Computed values

crystal & space group & case & method & substitution energy [eV] \\
\hline
ScZn$_2$Ga$_2$ & I4/mmm & Tl-on-Ga substitution, 1 in every 10 substituted & PET-OMAD-S (machine-learned potential) & 1.25 \\